formula & symmetry & system & functional & computed VBM–CBM gap [eV] \\
\hline
W2Mo2Se3Te5 & P3m1 & -4.5% biaxial strain in the (0001) plane & optB88-vdW & 0.4 \\
trigonal I2Sr2Te & P-3m1, no. 164 & - & HSE06+D3(BJ) & 3.5 \\